trigonal Ge8SiC7 (P3m1), (0001) biaxial strain, ε = +1.6% / r2SCAN / D(E) averaged from about 0.4 eV below to about 0.4 eV above EF 0.222 states/eV per atom
delafossite CuInO2 (R-3m) / HLE16 / theoretical minimum direct band gap 1.740 eV